First-principles data

| formula | space group | system | functional | remark | result |
|---|---|---|---|---|---|
| LaBiGa2O6 | R3 | neutral Ga vacancy (site 1 of 2), 30-atom cell | PBE | doubtful: the moment doesn't fit the electron count, so bands are partly filled on this k-mesh | net spin magnetization integrated over the cell 0.875 μ_B; largest local spin magnetic moment μ_spin 0.096 μ_B |
| Zr₃Si₃N₈ | R3 | neutral missing Zr atom, 28-site supercell | RPBE | - | net spin magnetization integrated over the cell 2.001 μ_B; largest local spin magnetic moment μ_spin 0.214 μ_B |
| ordered Sn₀.₅Ge₀.₅O₂ | Pmn2₁ | neutral missing Ge atom, 24-site supercell | PBE | - | net spin magnetization integrated over the cell 3.999 μ_B; largest local spin magnetic moment μ_spin 0.441 μ_B |
| HfSSe | P-3m1 | P dopant on a S site, 1 out of 8 | PBE | doubtful | net spin magnetization integrated over the cell 0.134 μ_B; largest local spin magnetic moment μ_spin 0.037 μ_B |
| beryllium oxide BeO | P4₂/mnm | neutral missing Be atom, 32-site supercell | PBEsol+D3(BJ) | - | net spin magnetization integrated over the cell 2 μ_B; largest local spin magnetic moment μ_spin 0.404 μ_B |
| magnesium lead oxide MgPbO₃ | R3c | Cu dopant on a Mg site, 1 out of 8 | r2SCAN | - | net spin magnetization integrated over the cell 1.074 μ_B; largest local spin magnetic moment μ_spin 0.767 μ_B |
| ordered RbBr₀.₅I₀.₅ | P4/mmm | neutral interstitial H atom, 32-site supercell | PBEsol | - | net spin magnetization integrated over the cell 1 μ_B; largest local spin magnetic moment μ_spin 0.297 μ_B |
| lithium copper cobalt oxide Li₄CuCoO₄ | P2/m | neutral Co-on-Cu antisite defect, 40-site supercell | PBE | doubtful | net spin magnetization integrated over the cell 8.001 μ_B |
| ordered In₁.₅Al₀.₅O₃ | R3 | neutral missing In atom (site 3 of 3), 40-site supercell | r2SCAN | - | net spin magnetization integrated over the cell 3 μ_B; largest local spin magnetic moment μ_spin 0.336 μ_B |
| Cd₂PI | P3m1 | neutral missing Cd atom (4-fold site), 36-site supercell | revTPSS | doubtful: the moment doesn't fit the electron count, so bands are partly filled on this k-mesh | net spin magnetization integrated over the cell 1 μ_B; largest local spin magnetic moment μ_spin 0.372 μ_B |
| TiSiO₄ | F-43m | Sb dopant on a Si site, 1 out of 4 | r2SCAN | - | net spin magnetization integrated over the cell 1 μ_B; largest local spin magnetic moment μ_spin 0.218 μ_B |
| GeTiO4 | Cmmm | neutral Ti vacancy, 24-atom cell | PBE | doubtful: the moment doesn't fit the electron count, so bands are partly filled on this k-mesh | net spin magnetization integrated over the cell 3.486 μ_B; largest local spin magnetic moment μ_spin 0.420 μ_B |
| K2MnF4 | I4/mmm | neutral F vacancy (6-fold site), 28-atom cell | WC | - | net spin magnetization integrated over the cell 1 μ_B; largest local spin magnetic moment μ_spin 4.778 μ_B |
| greenockite (CdS) | - | Au dopant on a Cd site, 1 out of 18 | r2SCAN | - | net spin magnetization integrated over the cell 0.998 μ_B; largest local spin magnetic moment μ_spin 0.273 μ_B |
| W₃MoS₄Se₄ | Pmm2 | Sb dopant on a Se site (site 1 of 2), 1 out of 8 | LDA | doubtful | net spin magnetization integrated over the cell 0.325 μ_B; largest local spin magnetic moment μ_spin 0.078 μ_B |
| eskolaite (Cr₂O₃) | - | neutral interstitial Li atom, 40-site supercell | r2SCAN | doubtful | net spin magnetization integrated over the cell 0.000 μ_B; largest local spin magnetic moment μ_spin 2.312 μ_B |